Simulation summary

With DD-PBE0 on HSE06 geometries, we obtain for a Ti–Zr defect pair (Ti_Hf–Zr_Hf) in monoclinic HfO2 (charge -1, spin 1/2, about C1 symmetry, nucleus: Hf with 7 O at 2.07 to 2.26 Å, 3.41 Å from the atom with the most spin) (remark: hardly checked against measurements for such a metal; the isotropic part lacks core polarization) an isotropic component of the ¹⁷⁷Hf hyperfine tensor of 5.17 MHz and a ¹⁷⁷Hf anisotropic hyperfine parameter b (A∥ = a + 2b) of -0.14 MHz.